Simulation summary

Task: estimate the RPBE on r²SCAN geometries result for substitutional Na on the Al site (Na_Al) in Ni2Al3 (space group #164) (most stable of the symmetry-inequivalent sites) (remark: not checked against measurements).
Answer: solution energy of Na relative to bulk Na and bulk Al 2.92 eV

Q: What does RPBE on r²SCAN geometries give for substitutional In on the Si site (In_Si) in tantalum disilicide (TaSi2) (space group #180) (rich limits from the elemental reference phases or the onset of spontaneous vacancy formation, neglecting secondary compound phases) (remark: not checked against measurements)?
A: The heat of solution of bulk indium at the Ta-rich limit is 1.34 eV and the heat of solution of bulk indium at the Si-rich limit is 2.01 eV.

Q: What does PBEsol on r²SCAN geometries give for interstitial W in amorphous Si4O5N2 (charge state +3, EF at midgap, averaged over the lowest-energy site of each cell) (remark: not checked against measurements; a learned potential made the glass)?
A: The E_sol (ref. bulk W) is 8.39 eV and the solution energy relative to a free tungsten atom is -0.76 eV.

Task: estimate the PBEsol on r²SCAN geometries result for substitutional Os on the N site (Os_N) in Nb4N3 (space group #139) (most stable of the symmetry-inequivalent sites, chemical-potential limits from the pure elements or the onset of spontaneous vacancies, other compounds neglected) (remark: not checked against measurements).
Answer: heat of solution of bulk osmium at the Nb-rich limit 5.75 eV and heat of solution of bulk osmium at the N-rich limit 8.47 eV

Task: estimate the RPBE on r²SCAN geometries result for interstitial Li in amorphous Ru37Ta37N26 (largest interstitial voids as initial sites, relaxed, arithmetic mean over sites) (remark: not checked against measurements; a learned potential made the glass).
Answer: E_sol (ref. bulk Li) -0.11 eV

Task: estimate the PBEsol on r²SCAN geometries result for substitutional Os on the Ti site (Os_Ti) in TiAlN2 (space group #141) (ordered phase of the alloy) (remark: not checked against measurements).
Answer: solution energy of Os relative to bulk Os and bulk Ti 4.96 eV

Q: What does optB86b-vdW on r²SCAN geometries give for Pt on Au's site in AuAl2 (space group Fm-3m) (remark: not checked against measurements)?
A: The solution energy of Pt relative to bulk Pt and bulk Au is -1.50 eV.

Task: estimate the r²SCAN+rVV10 on r²SCAN geometries result for an extra Ge atom in silicon-rich hydrogenated amorphous silicon nitride (SiN:H) with 13% H (charge +2, Fermi level at mid-gap, mean over cells' lowest sites) (remark: not checked against measurements; the glass is a bond-switching model).
Answer: E_sol (ref. bulk Ge) 3.31 eV and solution energy relative to a free germanium atom -0.75 eV

Task: estimate the r²SCAN+rVV10 on rescaled r²SCAN geometries result for B in an interstitial position (B_i) in vanadium metal (V) (space group #229) (lowest-energy site, B coordinated by 6 V, relative to α-rhombohedral B) (remark: the same calculation in r2SCAN missed its lab check on heats of solution; run without spin, though r2SCAN would give the crystal moments).
Answer: E_sol (no ZPE) 0.05 eV

Q: What does RPBE on r²SCAN geometries give for substitutional Si on the Hf site (Si_Hf) in hafnium diboride (HfB2) (space group #191) (remark: not checked against measurements; may not be converged with the cell's size)?
A: The solution energy of Si relative to bulk Si and bulk Hf is 5.91 eV.

Q: What does r2SCAN give for substitutional Fe on the Si site (Fe_Si) in pentatitanium trisilicide (Ti5Si3) (space group #193) (remark: not checked against measurements)?
A: The solution energy of Fe relative to bulk Fe and bulk Si is 2.62 eV.

Task: estimate the r²SCAN+rVV10 on r²SCAN geometries result for an extra Mo atom in amorphous ZrSiO4 (charge +4, Fermi level at mid-gap, mean over cells' lowest sites) (remark: not checked against measurements; a learned potential made the glass).
Answer: E_sol (ref. bulk Mo) 1.35 eV and solution energy relative to a free molybdenum atom -4.64 eV

Task: estimate the r2SCAN result for Os in an interstitial position (Os_i) in molybdenum monophosphide (MoP) (space group #187) (remark: not checked against measurements).
Answer: dissolution energy of Os, referenced to bulk Os 6.69 eV

Q: What does RPBE on r²SCAN geometries give for Mo on Zr's site in ZrSi2 (space group Cmcm) (rich limits set by the pure elements or spontaneous vacancies, ignoring other compounds) (remark: not checked against measurements)?
A: The heat of solution of bulk molybdenum at the Zr-rich limit is 1.90 eV and the heat of solution of bulk molybdenum at the Si-rich limit is 0.24 eV.

Q: What does r2SCAN give for substitutional Ir on the C site (Ir_C) in titanium(IV) carbide (TiC) (space group #225) (rich limits from the elemental reference phases or the onset of spontaneous vacancy formation, neglecting secondary compound phases) (remark: not checked against measurements)?
A: The heat of solution of bulk iridium at the Ti-rich limit is 5.04 eV and the heat of solution of bulk iridium at the C-rich limit is 5.84 eV.

Task: estimate the r²SCAN+rVV10 on rescaled r²SCAN geometries result for F at a vacancy trap on the Si sublattice of nickel disilicide (NiSi2) (space group #225) (F coordination: 1 Si + 1 Ni, incl. E_f(V_Si) vs. elemental Si, F source: HF, H2 released) (remark: not checked against measurements).
Answer: E_sol (no ZPE) 1.58 eV and ΔE_sol (with r2SCAN ZPE correction) 1.53 eV